WNi3 (I4/mmm, tetragonal), (100) slab, 8.9-Å-thick slab by DFT (PBEsol) => electron work function 5.00 eV
TiVCoAl (F-43m), (110) surface, 4.2 Å film by r2SCAN+rVV10 => electron work function 4.14 eV
HfCo4Ge6 (I-42m, tetragonal), (001) slab, 12.8-Å-thick slab by GAM => electron work function 4.71 eV
Ba4Zn2In (R-3m), (10-11) surface, 14.6 Å film by r2SCAN+SOC => electron work function 2.28 eV
ZrPd2Cu, (100)-oriented film, ~8 Å slab cut parallel to the {110} planes of the tetragonal parent structure by DFT (LDA) => electron work function 4.13 eV
AuZn2Ga, (110)-oriented film, approximately 7 Å thick, with Ni on the outermost Au sites by DFT (PBEsol) => electron work function 4.53 eV
ε-Ag3Sn (Pmmn, orthorhombic), (100) slab, 7.2-Å-thick slab by DFT (r2SCAN) => electron work function 4.44 eV
Nb2Pd (Fmmm, orthorhombic), (100) slab, 9.0-Å-thick slab by DFT (r2SCAN) => electron work function 3.83 eV
TiSnSe2Te2 (P2/m), sheet, 2 layers by r2SCAN-L => electron work function 5.36 eV
Mg2Zn2Al (P4/mbm), (100) surface, 13.2 Å film by N12 => electron work function 3.55 eV
HgSe (Pmmn, orthorhombic), (001) slab, 12.8-Å-thick slab by GAM => electron work function 4.56 eV
Y2HfGa2, (100)-oriented film, thickness t ≈ 14 Å (ordered-cell indices), Al substitution at the outermost Ga sites by DFT (PBEsol) => electron work function 3.33 eV
RhCu2 (P-3m1, trigonal), (0001) slab, 6.3-Å-thick slab by DFT (PBEsol) => electron work function 5.13 eV
CuGePSe (R3m, rhombohedral), (11-20) slab, 13.4-Å-thick slab by r2SCAN+SOC => electron work function 4.85 eV
ScCo2 (P63/mmc, hexagonal), (10-10) slab, 12.4-Å-thick slab by DFT (r2SCAN) => electron work function 3.40 eV
LaFeSi2 (Cmcm, orthorhombic), (001) slab, 8.0-Å-thick slab by hybrid DFT (HSE06) (remark: doubtful) => electron work function 3.57 eV